When monoclinic CdZn3Se2Te2 (Pm, monoclinic) (-1.2% (001) biaxial strain) is calculated with DFT-r2SCAN, the average volume per atom is 27 Å³/atom.